Q: What does SevenNet-0 (machine-learned potential) give for Pb6CdSe7 in I4/mmm?
A: The formation energy per atom is -0.56 eV per atom.

Task: estimate the HSE06 result for AgCuSn in Amm2 (remark: doubtful: it includes the strain energy of another functional's geometry).
Answer: formation energy per atom 0.16 eV per atom

Q: What does PBEsol give for Sr2CaMgO4 in I-4m2?
A: The formation energy per atom is -2.72 eV per atom.

Task: estimate the HSE06 result for YScHf in I4mm (remark: doubtful: it includes the strain energy of another functional's geometry).
Answer: formation energy per atom 0.16 eV per atom

Task: estimate the LAK result for HfZr4Au in P4/mmm (remark: doubtful: it includes the strain energy of another functional's geometry).
Answer: formation energy per atom -0.13 eV per atom

Task: estimate the AM05 result for SrRh2B2 in Fddd (remark: doubtful: it includes the strain energy of another functional's geometry).
Answer: formation energy per atom -0.52 eV per atom

Q: What does LDA give for K3WS4 in I-43m?
A: The formation energy per atom is -1.05 eV per atom.

Task: estimate the LAK result for CoSn2 in I4/mcm.
Answer: formation energy per atom 0.35 eV per atom

Q: What does r²SCAN give for AgMnInSe3 in P1?
A: The formation energy per atom is -0.66 eV per atom.

Task: estimate the MACE-MPA-0 (machine-learned potential) result for TiNb5W2Al4 in I4mm.
Answer: formation energy per atom -0.17 eV per atom

Q: What does SCAN give for ZrTa2SiC2 in P63mc (remark: doubtful: it includes the strain energy of another functional's geometry)?
A: The formation energy per atom is -0.68 eV per atom.

Task: estimate the PET-OMat-S (machine-learned potential) result for RbLiTe in P4/nmm.
Answer: formation energy per atom -1.07 eV per atom

Task: estimate the rev-vdW-DF2 result for Ba2SrCaBi2Br2 in R3m.
Answer: formation energy per atom -1.53 eV per atom

Task: estimate the HSE06 result for KGe2H3O5 in P1.
Answer: formation energy per atom -1.19 eV per atom

Q: What does AM05 give for Fe2B in C2/m (remark: doubtful: it includes the strain energy of another functional's geometry)?
A: The formation energy per atom is -0.32 eV per atom.
Experiment gives Fe2B (I4/mcm) a formation enthalpy of -71.13 kJ/mol, or -0.2457 eV/atom (298 K).

Q: What does PET-OMAD-S+D3(BJ) (machine-learned potential) give for In2GaAl2N5 in I-4m2?
A: The formation energy per atom is -0.73 eV per atom.